DFT results

A 2D sheet of TiGeTe4 (Cmc2_1) (2 layers) was studied in rVV10, where its hole eff. mass (directional harmonic avg.) equals 0.239 m₀.
The (001) surface of RbHgSbSe3 (P2_1/c) (4.2 Å film) was studied in HISS, where its EA equals 3.31 eV.
Within PBEsol, Zn substituting for Fe (11-fold site) in MgFe6P4 (P-6m2) (16.7% Zn) is found to have an electronic DOS in a window of about ±0.4 eV centered on the Fermi energy of 0.758 states/eV per atom, a degree of spin polarisation around EF of -20.53 %, a net magnetic moment of the simulation cell (spin only) of 1.497 μB and a max. atomic spin moment ms of 0.522 μB.
PdInPb (Ima2) was studied in PBEsol, where its compression modulus equals 86 GPa.
wurtzite-derived zinc titanium nitride was studied in r2SCAN+rVV10, where its theoretical minimum direct energy gap equals 3.059 eV.
Within PET-OMat-S (machine-learned potential), Al2C (P-3m1) is found to have a formation energy of -0.03 eV/atom.
Within r²SCAN, Cd substituting for Ag (14-fold site) in Ca2ScAg3 (P4/mmm) (1 in 12) is found to have an energy of substitution of -0.03 eV.
Ag2GaAl6 (C2/m) was studied in r2SCAN-L, where its electronic DOS in a window of about ±0.2 eV centered on the Fermi energy equals 0.346 states/eV per atom.
Within PBEsol, the (110) surface of KIn2ClBr2 (I4/mmm) (9.6 Å film) is found to have a ⟨dNN⟩ of 3.121 angstrom, a film thickness t from the outermost nuclear positions of 6.370 angstrom and a minimum interatomic distance of 3.032 angstrom.
Within HSE06, TlInF3 (C2/m) is found to have an average electron effective mass of 0.48 m₀.
The (100) surface of FrNa2SbS4 (I-42m) (3.7 Å film) was studied in PBEsol, where its EA equals 3.41 eV.
The (11-20) surface of Pb3CdSnS5 (R3m) (8.2 Å film) was studied in PBEsol, where its EA equals 3.41 eV.
Within r²SCAN, the (101) surface of CaZn4Al2 (I4/mmm) (4.1 Å film) is found to have a work function Φ of 4.53 eV.
HfPdCu (I4mm) was studied in HISS, where its theoretical band gap Eg equals 0.00 eV.
The (101) surface of KRh2P2 (I4/mmm) (7.4 Å film) was studied in r²SCAN, where its theoretical band gap Eg equals 0.00 eV.
Within MACE-MPA-0 (machine-learned potential), CrFeCo2 (I-4m2) (remark: without LO-TO splitting) is found to have a highest Γ-point phonon frequency of 223 cm⁻¹.
An indium substitutional on tin in Mg2SnGeN4 (Pmn2_1) (1 in 4) was studied in WC, where its net magnetic moment of the simulation cell (spin only) equals 0.990 μB and its max. atomic spin moment ms equals 0.164 μB.
Within PBEsol, Sc2VAsO8 (I-4m2) is found to have an elastic stiffness c33 of 338.7 GPa, an elastic stiffness c44 of 51.18 GPa, a highest zone-center phonon frequency of the computed cell of 899.1 cm⁻¹, a Poisson's ratio (Hill) of 0.331, a longitudinal sound velocity vl (polycrystalline) of 7.636 km/s and a transverse wave speed cT in a polycrystalline solid of 3.841 km/s.
The (11-20) surface of CoNiCu2 (R3m) (3.7 Å film) was studied in HISS (remark: doubtful), where its work function Φ equals 4.10 eV.
Within PBEsol, In substituting for Sn (site 3 of 3) in AuCu7Sn8 (P2/m) (1 in 16) is found to have an energy of substitution of 0.08 eV.
Within PBEsol, Cs2BaI4 (C2/m) is found to have a hole eff. mass (directional harmonic avg.) of 0.816 m₀, a Hill shear modulus of 4.77 GPa, an E_Hill of 12.33 GPa, a Poisson's ratio (Hill) of 0.292 and a longitudinal sound velocity vl (polycrystalline) of 1.944 km/s.
Within r²SCAN, an aluminum substitutional on iron in HfTaFe4 (F-43m) (1 in 16) (remark: doubtful) is found to have a net magnetic moment of the simulation cell (spin only) of 26.65 μB.
Within TASK, the (010) surface of CrGa2Sb2 (Ibam) (11.7 Å film) is found to have an electronic DOS in a window of about ±0.2 eV centered on the Fermi energy of 0.229 states/eV per atom and a max. atomic spin moment ms of 3.444 μB.
Within HSE06, Si substituting for P (next to 1 Nb and 5 Ta) in TaNbP2 (Pc) (1 in 16) is found to have an energy of substitution of 1.85 eV.